Computed values

## amorphous 5:1:6 indium-gallium-zinc oxide, In atom (bonded to 4 O and 1 H; to 5 O without the defect; 2.26 Å from the defect) at an O vacancy holding one H (charge +1; as H on metal; the missing O was bonded to 3 In and 1 Ga; nearest metals Ga at 1.7 Å, In at 2.4 Å, In at 2.4 Å, In at 2.8 Å and Zn at 3.5 Å)
HSE06 on r²SCAN geometries results
remark: such values missed their lab check, which had only other elements; a learned potential made the glass
C_Q(¹¹⁵In): -227 MHz

## clean amorphous InGaZnO4 after addition of HF at 3.4 nm⁻², recoil ejection of InF from the surface, kick along the outward normal to the group InF as a whole, which has 4 In-O bonds to the surface and whose In lies 1.92 Å below the highest atom, 1.16 nm² cell at 0 K, one trajectory after a recoil of 13.99 eV, the departing fragment being the kicked atoms with any ligands that hung on them, less any that have broken away
r²SCAN molecular dynamics results
remark: a learned potential made the glass
magnetization inside the outgoing fragment's atomic spheres at 11.8 fs: 0.00 μB
magnetization inside the outgoing fragment's atomic spheres at 23.8 fs: 0.00 μB
magnetization inside the outgoing fragment's atomic spheres at 37.3 fs: 0.00 μB
magnetization inside the outgoing fragment's atomic spheres at 53.8 fs: 0.00 μB
magnetization inside the outgoing fragment's atomic spheres at 70.3 fs: 0.19 μB
magnetization inside the outgoing fragment's atomic spheres at 92.8 fs: 0.30 μB

## Bi(NH2OH)(OH)(H2O)5²⁺ (aq), capped octahedral, singlet, ligand bound by 1 amine N, protonated at O on N; ligand, in any protonation state: hydroxylamine
ωB97M-V/SMD//B3LYP-D4 with 12 explicit outer waters results
summed IAO partial charge of the outer waters: 0.41 e

## m-HfO2, nearest-neighbor C(O)–La(Hf) pair, in its lowest form at each charge
DD-r²SCAN results
remark: the supercell may bias an open shell's anisotropy; not checked against measurements
strain derivative of the formation energy in charge state 0 under tensile biaxial strain in the (001) plane: -253 meV/%
slope of defect formation energy vs. axial tensile strain, uniaxial stress in the [100] direction, q = 0: -68 meV/%